Computed values

Ba3RhAs3 (space group Cmme) was studied in DFT (r2SCAN), where its average volume per atom equals 33.2 Å³ per atom.
monoclinic BiAg₂IO₆ (space group C2/m) was studied in r2SCAN+rVV10, where its E_f equals -0.57 eV per atom.
Within r2SCAN+U, monoclinic CoRuO₅B (space group P2₁/c) is found to have a magnetic moment of 0.00 μ_B/atom.
triclinic ZrAu₂OSe₄ (space group P1) was studied in r2SCAN+rVV10, where its calculated energy band gap equals 0.42 eV.
Within DFT (r2SCAN), the cubic ThBa₂GeO₆(311) surface (space group Fm3̄m) is found to have a surface formation energy of 1.03 J/m².
tetragonal lithium iridium oxide Li₃IrO₃ (space group P4₂/mnm) was studied in DFT (r2SCAN), where its bulk modulus B0 equals 74 GPa.
monoclinic Ti₄Ru₃Cu₃ intermetallic (space group Pm) was studied in DFT (r2SCAN), where its E_f equals -0.54 eV per atom.
Within r2SCAN+U, Cs3Fe3Os4O16 (space group P-43m) is found to have a modulus of elasticity in shear of 18 GPa and a Young's modulus of 46 GPa.
Within DFT (r2SCAN), tetragonal CaSc₂Ni intermetallic (space group P4/nmm) (remark: the magnetic order is undecided) is found to have a maximum local magnetic moment of 0.06 μ_B, a saturation magnetic polarisation Js of 0.01 T and an absolute spin polarisation at the Fermi level of 2 %.
Within DFT (r2SCAN), the orthorhombic tungsten manganese boride W₂MnB₄(110) surface (space group Immm) is found to have a surface formation energy of 2.13 J/m².
monoclinic iron zinc gallium germanide FeZnGaGe (space group P2₁/c) was studied in DFT (r2SCAN), where its average volume per atom equals 15.3 Å³ per atom.
Within hybrid DFT (HSE06), monoclinic lanthanum hafnium oxide La₂HfO₅ (space group C2/c) is found to have a calculated smallest direct band-gap energy Eg,dir of 5.30 eV and a bandgap calculated with spin–orbit coupling (SOC) of 5.09 eV.
orthorhombic cobalt gallium fluoride Co₂GaF₇ (space group P2₁2₁2) was studied in r2SCAN+U, where its crystal density equals 4.68 g cm⁻³ and its formation energy with respect to competing phases equals 16 meV atom⁻¹.
Within DFT (r2SCAN), orthorhombic indium gallium oxide InGaO (space group Pmma) is found to have an E_f of -0.96 eV per atom.
Within r2SCAN+rVV10, CuHgPCl (space group P2/m) is found to have an average volume per atom of 20.8 Å³ per atom.
Within DFT (r2SCAN), monoclinic iron indium silicide FeIn₂Si (space group P2₁/m) is found to have an average volume per atom of 18.5 Å³ per atom.